Calculated properties

| Formula | System | Theory | Remark | Thermochemical threshold energy at 0 K [eV] |
|---|---|---|---|---|
| the gas-phase dissociative electron attachment e⁻ + YEt2(OH) → YEt2 + OH⁻ | - | ωB97M-V//ωB97X-D3(BJ) | not checked against measurements | 3.91 |
| gas-phase dissociative ionization e⁻ + RhCp(CO)(NCMe) → RhCp(NCMe)⁺ (rearranged) + CO + 2 e⁻ | NCMe: acetonitrile | B2GP-PLYP-D3(BJ)//ωB97X-D3(BJ) | not checked against measurements | 8.04 |
| gas-phase dissociative ionization e⁻ + BCl2(OtBu) → BCl2 + OtBu⁺ (rearranged) + 2 e⁻ | - | CCSD(T)//ωB97X-D3(BJ) | not checked against measurements | 11.80 |
| the gas-phase dissociative electron attachment e⁻ + Al(OH)(Me-amd)2 → Al(OH)(Me-amd) + Me-amd⁻ | Me-amd: N,N'-dimethylacetamidinato | PBE0-D3(BJ)//ωB97X-D3(BJ) | not checked against measurements | 2.99 |
| the gas-phase dissociative electron attachment e⁻ + MoO2H(iPr-amd) → MoO2H⁻ + iPr-amd | iPr-amd: N,N'-diisopropylacetamidinato | PBE0-D3(BJ)//ωB97X-D3(BJ) | not checked against measurements | 2.36 |
| the gas-phase dissociative electron attachment e⁻ + MnCp(NH2) → Mn(NH2) + Cp⁻ | - | CCSD(T)//ωB97X-D3(BJ) | not checked against measurements; a ground state's spin is unsure | 1.71 |
| the gas-phase dissociative ionization e⁻ + WF5(NiPr2) → WF4(NiPr2) + F⁺ + 2 e⁻ | - | PBE0-D3(BJ)//ωB97X-D3(BJ) | not checked against measurements | 21.77 |
| gas-phase dissociative electron attachment e⁻ + W(O)Et4 → W(O)Et3⁻ + C2H5 | - | ωB97M-V//ωB97X-D3(BJ) | not checked against measurements | 0.83 |